DFT results

hexagonal YRh₆Si₄ (space group #187), neutral vacancy on the Rh sublattice (VRh) (4-fold site), 33-atom simulation cell; DFT (PBEsol); DOS near EF (about ±0.4 eV): 0.375 states/eV per atom
rhombohedral PtTe (space group #166), substitutional W on the Pt site (WPt), substituted fraction x = 1/14; hybrid DFT (HSE06); DOS near EF (about ±0.4 eV): 0.360 states/eV per atom
tetragonal Mo₅Si₃, substitutional Al on the Si site (AlSi) (next to 8 Mo and 2 Si), substituted fraction x = 1/18; r2SCAN-L; DOS near EF (about ±0.4 eV): 0.645 states/eV per atom
rhombohedral NiCu₂Al₂ (space group #160); r2SCAN-L; DOS near EF (about ±0.4 eV): 0.494 states/eV per atom
Ti2Si2MoC5 (space group P3m1), Mg substituting for Ti (site 1 of 2), 1 in 8; DFT (r2SCAN); DOS near EF (about ±0.4 eV): 0.250 states/eV per atom
tetragonal ordered Ba₀.₀₆₂₅Sr₀.₉₃₇₅ (space group #123); DFT (r2SCAN); DOS near EF (about ±0.4 eV): 1.251 states/eV per atom
WMoRh2Co4 (space group Amm2), neutral Rh-on-W antisite, 32-atom cell; DFT (r2SCAN); DOS near EF (about ±0.4 eV): 0.723 states/eV per atom; DOS spin polarization near EF: -7.56 %; M_tot per cell: 18.85 μ_B; maximum spin magnetic moment on a single atom: 1.553 μ_B
tetragonal Hf₂NbGe (space group #123); AM05; DOS near EF (about ±0.4 eV): 0.760 states/eV per atom
PbFCl-type EuOCl, substitutional H on the O site (HO), substituted fraction x = 1/8; DFT (PBEsol); DOS near EF (about ±0.4 eV): 1.903 states/eV per atom; DOS spin polarization near EF: 100 %; M_tot per cell: 49 μ_B; maximum spin magnetic moment on a single atom: 6.143 μ_B
orthorhombic La₂PdCu₃ (space group #69); DFT (r2SCAN); DOS near EF (about ±0.4 eV): 0.592 states/eV per atom
monoclinic TaMo₄Si₃ (space group #15), neutral Mo-on-Ta antisite defect (MoTa), 32-atom simulation cell; DFT (PBEsol); DOS near EF (about ±0.4 eV): 0.637 states/eV per atom
monoclinic Y₄AgSeS₂ (space group #10); DFT (LDA); DOS near EF (about ±0.4 eV): 0.540 states/eV per atom
triclinic Ta₃Re₃S₁₁Cl (space group #2), pair in the far arrangement; HSE12s; DOS near EF (about ±0.4 eV): 0.158 states/eV per atom
rhombohedral Sc₃InC (space group #166); DFT (r2SCAN) (remark: doubtful: the average over energy may be far from the value at the Fermi level itself, and can even change the other way); DOS near EF (about ±0.4 eV): 0.206 states/eV per atom
NbWGeSi3 (space group P4mm), neutral W vacancy, 24-atom cell; DFT (r2SCAN); DOS near EF (about ±0.4 eV): 0.296 states/eV per atom
rock salt InAs, substitutional Si on the As site (SiAs), 12.5% Si-doped; TASK; DOS near EF (about ±0.4 eV): 0.459 states/eV per atom
tetragonal SrAu₂ZnSn (space group #119), substitutional Co on the Zn site (CoZn), substituted fraction x = 1/5; hybrid DFT (HSE06); DOS near EF (about ±0.4 eV): 0.371 states/eV per atom; DOS spin polarization near EF: 0.38 %; M_tot per cell: 2.189 μ_B; maximum spin magnetic moment on a single atom: 2.217 μ_B
tetragonal Ca₂AlO₄ (space group #139), substitutional Cd on the Al site (CdAl), substituted fraction x = 1/5; HSE12 (remark: doubtful: the cell isn't fully relaxed); DOS near EF (about ±0.4 eV): 0.282 states/eV per atom
monoclinic ordered PdSe₀.₅S₁.₅ (space group #4); r2SCAN+rVV10; DOS near EF (about ±0.4 eV): 0.188 states/eV per atom
tetragonal TaAu₅ (space group #123); r2SCAN-L; DOS near EF (about ±0.4 eV): 0.442 states/eV per atom
TaMo2N3 (space group P-31m); r2SCAN+SOC; DOS near EF (about ±0.4 eV): 0.405 states/eV per atom
tetragonal CaCo₂SiGe (space group #107), substitutional As on the Si site (AsSi), substituted fraction x = 1/5; SCAN+rVV10; DOS near EF (about ±0.4 eV): 0.434 states/eV per atom
rhombohedral Ca₄Ag₃Ge (space group #166), neutral Ag-on-Ge antisite defect (AgGe), 32-atom simulation cell; hybrid DFT (HSE06); DOS near EF (about ±0.4 eV): 0.383 states/eV per atom
tetragonal ScNbAs (space group #129); r2SCAN+rVV10; DOS near EF (about ±0.4 eV): 0.589 states/eV per atom